Simulation summary

Q: What does WC give for monoclinic SrSb2 (space group P21/m, #11)?
A: The mean density of states in a window of roughly ±0.4 eV centred on EF is 0.275 states/eV per atom.